aqueous hydrolysis of [B(OH)F2-F]⁻ at its B–F bond with the help of HF, 3 additional explicit water molecules, 1 M etchant, direct pathway without an adduct, not the lowest path found by DLPNO-CCSD(T)/CBS//B3LYP-D4 plus ωB97M-V/SMD solvation (remark: this method missed its lab check) → ΔG‡ at 25 °C (maximum rise in G from the reactants or any prior minimum) 90.2 kJ/mol
the aqueous cleavage of the Si-O bond of SiF3-OSi(OH)3 (a cluster model of SiO2) by HO2⁻ (keeping its O-O bond), 3 further explicit waters, etchant at 1 mol/L, an alternative to the lowest path found, associative path by ωB97M-V/C-PCM//B3LYP-D4 (remark: this method missed its lab check; the vibrations don't confirm a saddle) → ΔG‡ at 25 °C (maximum rise in G from the reactants or any prior minimum) 65.1 kJ/mol